First-principles data

cubic CoSi2 [Fm-3m], additional atom of copper, having taken the site of one Co, which it pushed off by r²SCAN → Bader charge of Cu -0.89 e, magnetic moment of Cu 0 μB, relaxation volume 5.9 Å³, shortest Cu-Si distance 2.30 Å
Cu2O(111) (clean surface), surface Cu atom (bonded to H and O, and to 2 Si of the adsorbate; 0.1 Å below the adsorbate-free surface's top heavy atom) beside reacted Si2H6 (split into SiH3 (on Cu and O) and SiH3 (on Cu)), coverage 0.81 per nm² by r²SCAN on r²SCAN+rVV10 geometries (remark: another termination may be more stable; the surface is metastable, as it has a lower form; includes a rearrangement of the slab; other products may be lower) → Bader charge of Cu (ground state) 0.28 e, Bader charge of Cu (with the core hole, counting its charge) 0.83 e
SiC [F-43m], interstitial Cu at the intrinsic stacking fault on (111), charge +1 by r²SCAN (VASP) → Bader charge of Cu (on the lowest site in the fault) 0.3 e, shortest Cu-C distance (on the lowest site in the fault) 1.952 Å, Bader charge of Cu (far from the fault) 0.3 e, shortest Cu-C distance (far from the fault) 1.967 Å
α-cristobalite SiO2(101) with 4.9 Q³ silanols/nm², Cu atom (in CHCuO2; bonded to 2 O and C, and to 2 O of the surface) of the adsorbed product of the step O-Cu(hfac)* + HCOOH → O-Cu(O2CH)* + Hhfac (earlier: Cu(hfac)2 binds at O-H and loses hfac as Hhfac), coverage 0.61 per nm² by r²SCAN on r²SCAN+rVV10 geometries (remark: the product may have lower forms) → Bader charge of Cu (ground state) 1.17 e, local spin moment of Cu (ground state) 0.65 μB